crystal & system & theory & remark & quadrupole coupling C_Q of ⁷¹Ga [MHz] \\
\hline
InGaZnO$_4$ quenched into the amorphous state at 3 K ps⁻¹ & Ga atom (bonded to 4 O at 1.83 to 1.88 Å) (the higher in coupling of 2 such), pristine, quenched model 7 & LAK on r2SCAN geometries & such values missed their lab check; a learned potential made the glass & 18.3 \\